compound; symmetry; system; theory; remark; result
NaF2; -; sheet; HSE06 hybrid DFT; -; calculated VBM–CBM gap 0.00 eV
W3MoO12; P4; -; DFT (PBEsol); doubtful; electron band mass 0.24 m0